{"compound": "Na2FeRuO6 (sodium iron ruthenium oxide)", "space_group": "R3", "method": "r²SCAN", "site magnetic moment (max.) [Bohr magnetons]": 2.17, "volume magnetization μ_0M [T]": 0.00}
{"compound": "ThMnNi4", "space_group": "Cccm", "method": "r²SCAN", "site magnetic moment (max.) [Bohr magnetons]": 3.49, "volume magnetization μ_0M [T]": 0.63, "unsigned degree of spin polarisation at E_F [%]": 36, "energy of the lowest non-ferromagnetic order relative to the ferromagnetic state [meV per magnetic atom]": 8.5}
{"compound": "Cs2Cu3ZrF12", "space_group": "R-3m", "method": "r²SCAN", "site magnetic moment (max.) [Bohr magnetons]": 0.76, "volume magnetization μ_0M [T]": 0.04, "energy of the lowest non-ferromagnetic order relative to the ferromagnetic state [meV per magnetic atom]": -35}
{"compound": "LuNi4Bi", "space_group": "F-43m", "method": "r²SCAN", "site magnetic moment (max.) [Bohr magnetons]": 0.48, "volume magnetization μ_0M [T]": 0.23, "unsigned degree of spin polarisation at E_F [%]": 24, "energy of the lowest non-ferromagnetic order relative to the ferromagnetic state [meV per magnetic atom]": 5}
{"compound": "CuZnO2 (copper zinc oxide)", "space_group": "P-4m2", "method": "r²SCAN", "site magnetic moment (max.) [Bohr magnetons]": 0.64, "volume magnetization μ_0M [T]": 0.26, "energy of the lowest non-ferromagnetic order relative to the ferromagnetic state [meV per magnetic atom]": 146}
{"compound": "intermetallic Y2MgRu3", "space_group": "R-3m", "method": "r²SCAN", "remark": "the magnetic order is undecided", "site magnetic moment (max.) [Bohr magnetons]": 0.83, "volume magnetization μ_0M [T]": 0.21, "unsigned degree of spin polarisation at E_F [%]": 4, "energy of the lowest non-ferromagnetic order relative to the ferromagnetic state [meV per magnetic atom]": 1}
{"compound": "NaReO3", "space_group": "P-1", "method": "r²SCAN", "site magnetic moment (max.) [Bohr magnetons]": 0.79, "volume magnetization μ_0M [T]": 0.00, "energy of the lowest non-ferromagnetic order relative to the ferromagnetic state [meV per magnetic atom]": -5}
{"compound": "La3Ni2O6", "space_group": "I4/mmm", "method": "PBE", "site magnetic moment (max.) [Bohr magnetons]": 0.45, "volume magnetization μ_0M [T]": 0.07, "unsigned degree of spin polarisation at E_F [%]": 53, "energy of the lowest non-ferromagnetic order relative to the ferromagnetic state [meV per magnetic atom]": 0.0}
{"compound": "EuNBr", "space_group": "C2/m", "method": "r²SCAN", "site magnetic moment (max.) [Bohr magnetons]": 6.45, "volume magnetization μ_0M [T]": 0.00, "energy of the lowest non-ferromagnetic order relative to the ferromagnetic state [meV per magnetic atom]": -37}
{"compound": "Ba3Sr2Fe3O12 (barium strontium iron oxide)", "space_group": "R3m", "method": "r²SCAN+U", "remark": "the magnetic order is undecided", "site magnetic moment (max.) [Bohr magnetons]": 3.85, "volume magnetization μ_0M [T]": 0.52, "unsigned degree of spin polarisation at E_F [%]": 98, "energy of the lowest non-ferromagnetic order relative to the ferromagnetic state [meV per magnetic atom]": 1}
{"compound": "intermetallic MnHg", "space_group": "Pnma", "measured": "MnHg (Pm-3m): ordered moment = 3.7 μB (powder, for Mn, neutron diffraction)", "method": "PBE", "site magnetic moment (max.) [Bohr magnetons]": 3.82, "volume magnetization μ_0M [T]": 0.00, "unsigned degree of spin polarisation at E_F [%]": 0.0, "energy of the lowest non-ferromagnetic order relative to the ferromagnetic state [meV per magnetic atom]": -110}
{"compound": "NaAcRe2O6 (sodium actinium rhenium oxide)", "space_group": "Pmn2_1", "method": "r²SCAN", "site magnetic moment (max.) [Bohr magnetons]": 1.16, "volume magnetization μ_0M [T]": 0.00, "energy of the lowest non-ferromagnetic order relative to the ferromagnetic state [meV per magnetic atom]": -412}